DFT results

* SrNiIn4 in Cmcm: r2SCAN modulus of the nickel nuclear quadrupole coupling e²Qq/h 4.46 MHz, highest NQR transition frequency for Ni 2.24 MHz
* Cs2CoI5 in I4mm: r2SCAN+U+rVV10 atomic volume 44.9 Å³/atom
* Fe3CrSn2(PO4)6 in R3: r2SCAN+U Cr-site Vzz 1.28 ×10²¹ V/m², ηQ(Cr) 0.00, modulus of the chromium nuclear quadrupole coupling e²Qq/h 4.63 MHz, highest NQR transition frequency for Cr 2.32 MHz
* Tb2Al in Pnma: r2SCAN elastic constant C11 92.5 GPa, elastic constant C12 29.1 GPa, elastic constant C13 33.9 GPa, elastic constant C22 99.7 GPa, elastic constant C23 52.2 GPa, elastic constant C33 87.1 GPa
* CeVOTe2 in C2/m: r2SCAN elastic constant C44 41.6 GPa, elastic constant C55 26.9 GPa, elastic constant C66 31.1 GPa, elastic constant C15 2.2 GPa, elastic constant C25 1.5 GPa, elastic constant C35 11.0 GPa
* Fe2Co5Ge in Pbam: r2SCAN atomic volume 11.4 Å³/atom
* K2CuZnF6 in P4/mmm: r2SCAN theoretical band gap Eg 0.00 eV
* CsInSe2 in C2/c: r2SCAN+rVV10 mean Bader charge on cesium atoms 0.81 e, mean Bader charge on indium atoms 1.12 e, mean Bader charge on selenium atoms -0.96 e
* CuCo3(PO4)4 in Pm: r2SCAN+U electron DOS mass mde 6.8 m₀, Nc at 300 K 4.5e+20 per cm³, gap to the next-higher conduction band in the same spin channel 0.40 eV, effective mass (holes) 3.5 m₀, effective hole mass for density of states calculations 4.3 m₀, Nv at 300 K 2.2e+20 per cm³
* NaCuTiO3 in Pnma: r2SCAN Na-site Vzz -1.92 ×10²¹ V/m², ηQ(Na) 0.45, modulus of the sodium nuclear quadrupole coupling e²Qq/h 4.82 MHz, highest NQR transition frequency for Na 2.49 MHz, Cu-site Vzz -8.12 ×10²¹ V/m², ηQ(Cu) 0.07
* Sr2AlSn in P21/m: r2SCAN formation enthalpy -0.55 eV atom⁻¹
* SbTeCl in P63mc: r2SCAN+rVV10 E_hull 4 meV atom⁻¹, cohesive energy per atom 2.76 eV atom⁻¹, mass density 5.05 g/cm3, formation energy with SOC -0.546 eV atom⁻¹